HSE06 gives Cr in an interstitial position (Cr_i) in Al7 In1 N8 (space group Cm) (atomically ordered alloy) a nearest-neighbour Cr–N distance, charge state +3 of 1.98 Å, a nearest-neighbour Cr–N distance, charge state +2 of 2.06 Å and a nearest-neighbour Cr–N distance, charge state +1 of 1.97 Å.
HSE06 predicts that a Cr substitutional on B (Cr_B) in c-BN (remark: this charge state isn't settled) has a nearest-neighbour Cr–N distance, charge state +1 of 1.75 Å, a displacement of Cr from the lattice site in charge state +1 of 0.02 Å, a nearest-neighbour Cr–N distance, charge state 0 of 1.80 Å, a displacement of Cr from the lattice site in charge state 0 of 0.08 Å, a nearest-neighbour Cr–N distance, charge state -1 of 1.83 Å and a displacement of Cr from the lattice site in charge state -1 of 0.01 Å.
DD-RSH-CAM gives Cr in an interstitial position (Cr_i) in beta-Si3N4 (space group P6_3/m) a nearest-neighbour Cr–N distance, charge state +2 of 2.33 Å, a nearest-neighbour Cr–N distance, charge state +1 of 2.35 Å, a nearest-neighbour Cr–N distance, charge state -1 of 2.31 Å and a nearest-neighbour Cr–N distance, charge state -4 of 2.37 Å.